{"compound": "zirconium carbide (ZrC)", "space_group": "No. 187", "method": "r2SCAN+rVV10", "total energy with respect to the NaCl-type structure [meV per atom]": 765.6}